Computed values

Li8CeO6 (R-3) was studied in DFT-r2SCAN, where its theoretical density equals 3.35 g/cc, its energy above the convex hull of competing phases equals 16 meV/atom and its cohesion energy equals 4.56 eV/atom. GeSbTe2I (P-3m1) (start: r²SCAN) was studied in derived from G0W0 from r2SCAN, where its calculated absolute deviation of the G₀W₀ quasiparticle gap from 0.8 eV equals 0.32 eV. Within DFT-r2SCAN, YBeB (P6_3/mmc) is found to have a total magnetic moment per atom of 0.1 μB/atom. MoCoB (Pnma) was studied in DFT-r2SCAN, where its total magnetic moment per atom equals 0.0 μB/atom.